DFT results

formula; space group; system; theory; defect's donor level, below the conduction-band bottom [eV]; defect's acceptor level, above the valence-band top [eV]; defect's deepest level, from the nearer band edge [eV]
monoclinic Li₃LuI₆; C2/m; Va(I); r2SCAN+rVV10, against HSE06's band edges; 0.84; 3.76; 0.84